DFT results

When the gas-phase dissociative electron attachment e⁻ + PH2(OtBu) → PH2⁻ + OtBu is calculated with CCSD(T)//ωB97X-D3(BJ) (remark: not checked against measurements), the thermochemical reaction threshold ΔE(0 K) is 2.17 eV. When indium-site yttrium in ordered In0.125Al0.875N (space group Cm) (ordered alloy, chemical potentials vs. elemental references: -3.73 eV (Y), 0 eV (In)) is calculated with r2SCAN with HSE06 band edges + a polaron self-interaction correction (remark: not checked against measurements), the ΔEf(q = +1) with the Fermi energy at the VBM is 1.12 eV. We ran HSE06 ΔSCF on r2SCAN+rVV10 geometries on an O atom (bonded to V; accepting an H bond from O) of intact adsorbed VOCl3 on (101) face of alpha-cristobalite SiO2 carrying 4.9 hydroxyls per square nanometre as single silanols (θ = 0.61 nm⁻²) (remark: its lab check passed, but had no case like this) and found that its O 1s core-level binding energy (CLBE, from the surface's pre-adsorption vacuum level, aligned to one measured peak) is 537.70 eV and its O 1s binding energy shift relative to the substrate peak is -0.25 eV. We ran r2SCAN-D4/SMD//B3LYP-D4 on oxidation by aqueous peracetic acid (PAA) of the Si-H bond in silicon modeled as a Si(SiH3)(OH)2-H cluster (multistep oxidation in 1 M etchant with 3 extra explicit solvent waters) (remark: this method missed its lab check) and found that its Gibbs free energy barrier at 25 °C (largest rise from the reactants or any preceding minimum) is 53.3 kJ mol⁻¹ and its base-10 logarithm of the per-bond Eyring rate in s⁻¹ at 25 °C and an etchant concentration of 1 mol L⁻¹ is 3.4. We ran r2SCAN+rVV10 on the band of the O-H stretch of OH bonded to three La (8 modes per cell) on hydroxylated hexagonal La2O3(0001) with 10.0 × 10¹⁴ OH per cm² (A_cell = 1.2 nm²) (remark: not checked against measurements; one of several forms of this termination) and found that its surface-normal component of the infrared intensity per cell is 48 km/mol. When the reaction [CHO2]* + Ru(tmm)(CO)3 → [CHO2]Ru(tmm)(CO)2* + CO (Ru(tmm)(CO)3 = tricarbonyl(trimethylenemethane)ruthenium) at a full inhibitor layer of HCOOH (bound by HCOOH + NH2* → CHO2* + NH3; 4.3 per nm²) on amorphous Si3N4, surface groups: 4.3 NH2/nm² + 4.3 NH/nm² (slab cell with a surface area of 1.16 nm²) is calculated with r2SCAN+rVV10 (remark: not checked against measurements; its edge-sharing tetrahedra may be unusually reactive; one patch of a glass that a learned potential made; the slab has a lower form), the ΔE, separated reactants → adsorbed products is 0.68 eV and the overall reaction energy, separated reactants to separated products is 0.91 eV. When an F atom (in F5Mo; bonded to Mo; F-Mo 1.81 Å; one of 2 alike) of reacted MoF6 (split into F5Mo (on O and Ti) and F (on Ti)) on clean anatase TiO2(101) (θ = 0.86 nm⁻²) is calculated with HSE06 ΔSCF on r2SCAN+rVV10 geometries (remark: not checked against measurements; other products may be lower; less sure, as electrons probably drifted into a level that the hole pulls down), the F 1s BE shift (reference: F attached to Mo in MoF6 vapor) is -1.82 eV. When the insertion channel of the gas-phase SiCl2 + Zn(CH3)2 reaction leading to Zn(SiCl2CH3)(CH3) is calculated with PW6B95-D3(BJ)//ωB97X-D3(BJ), the 298 K reaction enthalpy is -183.4 kJ mol⁻¹. We ran optB88-vdW//rev-vdW-DF2 on the reaction Ru(chd)(CO)3* + O* → Ru(cyclo[CH2CHCHCHCHCH])(CO)3* + OH* on Ru(0001) precovered with 7.5 O per nm² (1.59 nm² cell, chd: 1,3-cyclohexadiene) (remark: the same calculation in rev-vdW-DF2 missed its lab check on clean surfaces' barriers) and found that its activation energy relative to the separately adsorbed reactants is 1.52 eV. When the (211) surface of RuSi (space group Pm-3m) is calculated with RPBE//rev-vdW-DF2 (remark: not checked against measurements), the surface energy σ is 1.71 J/m2. We ran RPBE ΔSCF on r2SCAN+rVV10 geometries on a surface Mo atom (bonded to 10 Mo, and to Si of the adsorbate; 0.1 Å above the adsorbate-free surface's top heavy atom) beside the adsorbed product of the step SiH3* → SiH2* + H* (earlier: SiH4 dissociates at its bond to H) on clean Mo(110) (θ = 0.89 nm⁻²) (remark: its lab check passed, but had no case like this; the product may have lower forms) and found that its Mo 3d5/2 core-level binding energy (CLBE, Fermi-level reference, aligned to one measured peak) is 227.75 eV and its Mo 3d5/2 binding energy shift relative to the substrate peak is -0.15 eV. When monoclinic (P21/c) ZrO2 with Si on 12.5% of the cation sites, with the dopants filling adjacent cation planes in turn, normal to the polar phase's a axis (stress-free, Zr28Si4O64 cell) is calculated with r2SCAN+rVV10, the mean qB(Si) is 3.30 e, the mean qB(Zr) is 2.68 e and the mean qB(O) is -1.38 e. We ran r2SCAN-D4//ωB97X-D3(BJ) on the gas-phase reaction Al(CH3CH(CH3)O)(CH3)2 + Si(NH2)4 → Al(CH3)2(NH2) + Si(NH2)3(OCH(CH3)2) (second reactant: a molecular model of an amino group; surface modeled: silicon nitride) (remark: not checked against measurements) and found that its singlet TS enthalpy at 298 K with respect to the isolated reactants (step 2 of 2) is -75.4 kJ mol⁻¹. We ran ωB97M-V//ωB97X-D3(BJ) on the gas-phase dissociation SiBr(OMe)3⁺ → SiBr(OMe)2⁺ + OCH3 (remark: not checked against measurements) and found that its E_diss at 0 K is 1.90 eV. When Sc-doped tetragonal (P42/nmc) Hf0.5Zr0.5O2 with Sc on 6.25% of cation sites and compensating vacancies on 1.56% of O sites (coherent with the (111) plane of the polar phase at +1% biaxial strain, in its own most stable orientation, one SQS supercell (Hf15Zr15Sc2O63)) is calculated with PBEsol (remark: not checked against measurements; the tetragonal cell is distorted, and is tetragonal only on average), the mean electronic dielectric constant is 5.29. We ran r2SCAN + T-matrix and Boltzmann transport on magnesium-site cadmium in B1 MgO (neutral charge state, defect density 1×10²⁰ cm⁻³) (remark: this method missed its lab check) and found that its κ_lat at room temperature with the defects modeled as pure mass disorder is 43.8 W/(m K) and its phonon thermal conductivity at room temperature with defect-induced force-constant changes but no mass difference is 48.0 W/(m K). When the fourth intermediate in the aqueous cleavage of the Si-N bond of Si(NH2)3-NHSiH3 (a cluster model of silicon nitride) by H3PO4 (3 further explicit waters, etchant at 1 mol/L, associative path; at this point: adduct) is calculated with ωB97M-V/SMD//B3LYP-D4, the Si(central)–N(leaving) Wiberg index is 0.43, the IAO atomic charge at the Si centre is 1.73 e, the leaving N atom charge (IAO) is -0.93 e and the WBI of the newly formed Si–O bond is 0.63. We ran r2SCAN + Boltzmann transport with a constant mean free path on In4 Pd2 Y5 (space group Pbam) (geometry optimized at the r²SCAN level, axis convention c < a < b) (remark: this method missed its lab check; so anisotropic that a polycrystal's value can lie far from the mean) and found that its 1/(e·abs(mean RH)) at 295 K is 2.38 ×10²² cm⁻³ and its μH(295 K) per nm of mean free path is 1.09 cm² V⁻¹ s⁻¹. We ran HSE06 on hafnium-site boron in hafnon (HfSiO4) (remark: a charge may not be stable; the host's gap may be too narrow; not checked against measurements) and found that its (3+/2+) defect level above the top of the valence band is 0.64 eV, its (3+/2+) defect level below the bottom of the conduction band is 6.58 eV, its (2+/+) defect level above the top of the valence band is 0.75 eV and its (2+/+) defect level below the bottom of the conduction band is 6.46 eV. We ran r2SCAN+rVV10 on Mg_6 on single-layer WSe2 (lowest-energy 3D or upright configuration) and found that its r_min(Mg-Mg) within the cluster is 2.91 Å, its minimum distance to surface Se atoms is 2.88 Å, its sum of the Hirshfeld spin moments of the cluster atoms is 0.0 μB and its adhesion energy of the cluster to the support, without cluster relaxation energy (positive = attractive) is 1.87 eV. When an O atom (bonded to 2 In and 2 Ga; 3.59 Å from the defect) at an O vacancy (charge +2; the missing O was bonded to 1 In and 2 Ga; nearest metals Ga at 2.1 Å, In at 2.1 Å, Ga at 2.2 Å, Ga at 2.6 Å and Ga at 3.4 Å) in amorphous In-Ga oxide (In:Ga = 1:2) is calculated with r2SCAN (remark: such values missed their lab check; a learned potential made the glass; includes a lasting rearrangement of the glass), the ¹⁷O quadrupolar coupling constant C_Q is 3.50 MHz and the quadrupolar asymmetry parameter ηQ is 0.36. We ran HSE06 on r2SCAN geometries on a Ga atom (bonded to 4 O; 3.92 Å from the defect) at an O vacancy (charge 0; the missing O was bonded to 1 Ga and 2 Zn; nearest metals Ga at 1.5 Å, Zn at 1.7 Å, Zn at 2.8 Å, In at 3.1 Å and Ga at 3.6 Å) in InGaZnO4 in a low-density amorphous state at 4.75 g/cm³ (remark: such values missed their lab check; a learned potential made the glass) and found that its ⁷¹Ga quadrupolar coupling constant C_Q is 33.3 MHz. We ran rev-vdW-DF2 on CoSb2-type RhP2 and found that its phonon cutoff frequency ν_max, excluding LO–TO splitting is 476 cm-1, its zero-point vibrational energy is 0.055 eV atom⁻¹ and its molar vibrational entropy at 298 K (per mole of formula units) is 61.0 J/(mol K). When antipolar Pbca-HfO2 with 25% of the host cations replaced by tin (fully relaxed, single Hf24Sn8O64 SQS) is calculated with LDA (remark: not checked against measurements), the total energy relative to the ferroelectric orthorhombic phase (Pca21) is -14.2 meV per formula unit. When SiClI3/C49-TiSi2(021) (Si-terminated, a < c < b) is calculated with rev-vdW-DF2 (remark: this method missed its lab check on binding energies; some starts fell apart, so it may be short-lived), the harmonic free energy of adsorption at 10 Pa and 200 °C is 0.76 eV, the harmonic free energy of adsorption at 10 Pa and 300 °C is 1.03 eV and the harmonic free energy of adsorption at 10 Pa and 400 °C is 1.29 eV. When Co substituting for Ru at the Σ3 (112)[1-10] symmetric tilt grain boundary in CsCl-type RuAl (one solute atom per 0.87 nm²) is calculated with PBEsol (remark: not checked against measurements), the minimum segregation energy over all sites, relative to a substitutional site in bulk RuAl (negative if bound) is 0.01 eV. When gaseous Ta(SH)2⁻ (triplet, anion of: bis(sulfanyl)tantalum) is calculated with PBE0-D3(BJ)//ωB97X-D3(BJ) (remark: a ground state's spin is unsure), the ΔE_elec (quintet − triplet) is 0.13 eV. When (benzene)(1,3-cyclohexadiene)ruthenium adsorbed on bare Cu2O(111) (associative (non-dissociative) adsorption at 0.81 nm⁻²) is calculated with r2SCAN+rVV10 (remark: partly dissociated, with a bond stretched by over 18%), the surface preparation energy (distortion to the adsorption geometry) is 0.90 eV, the distortion energy of the adsorbate, E_dist,ads is 2.71 eV, the E_int between the deformed adsorbate and surface is -5.13 eV and the change in nonlocal dispersion energy on adsorption is -0.87 eV. When an isolated neutral I–Os atom pair (spin-polarized (unrestricted), lowest state found) is calculated with scalar-relativistic r2SCAN, the N↑ − N↓ at 1.6 Å separation is 3, the N↑ − N↓ at 1.8 Å separation is 3, the N↑ − N↓ at 2 Å separation is 3, the N↑ − N↓ at 2.2 Å separation is 3 and the N↑ − N↓ at 2.4 Å separation is 3. When an O atom (neighbours Ga at 1.82 Å (which has 4 O), In at 2.13 Å (6 O), In at 2.31 Å (5 O); 2.36 Å from the defect) at an O vacancy (charge 0; the missing O was bonded to 2 Ga and 1 Zn; nearest metals Ga at 1.4 Å, Ga at 1.5 Å, Zn at 2.1 Å, Ga at 2.8 Å and Ga at 3.7 Å) in In-Ga-Zn oxide (amorphous, 2:1:1 metal atomic ratio) is calculated with LAK on r2SCAN geometries (remark: such values missed their lab check; a learned potential made the glass), the ¹⁷O quadrupolar coupling constant C_Q is -3.23 MHz and the quadrupolar asymmetry parameter ηQ is 0.39. We ran r2SCAN on O at an interstitial site in amorphous In-Ga-Zn oxide (In:Ga:Zn = 4:1:1 at. ratio) (site relaxing to a peroxide at q = 0, d(O–In) = 2.15, 2.37 Å on the first O and 2.15, 2.28, 2.38 Å on the second) (remark: a learned potential made the glass; not checked against measurements, and a related check on crystals missed; one site in one model) and found that its (0/2−) defect level above the top of the valence band is 0.75 eV. We ran B2GP-PLYP-D3(BJ)//ωB97X-D3(BJ) on electron-impact ion-pair formation from gas-phase GaF2(OH) giving GaF(OH)⁺ and F⁻ (remark: not checked against measurements) and found that its thermochemical reaction threshold ΔE(0 K) is 10.34 eV.